Computed values

We ran r2SCAN on a slab model of the (110) surface of Sn₃AsTe₂ (~12 Å thick, indexed on the ordered crystal's axes, outermost Sn replaced by Ti) (remark: doubtful) and found that its density of states N(E) averaged over approximately EF ± 0.2 eV is 0.316 states/eV per atom. When K₂PdS₂ [Cmc2₁] is calculated with PET-MAD-S 1.6 (machine-learned potential), the cell volume per atom is 24.8 Å^3/atom. We ran HISS on the (010) face of CdZn₃Se₂Te₂ [Cm] (6.3-Å-thick slab) and found that its ionization potential is 6.42 eV. We ran LAK on Li₄Rh₂AlGa [P4̄m2] (remark: doubtful) and found that its extinction coefficient k at 589 nm is 3.687 and its index of refraction at 193 nm is 1.131.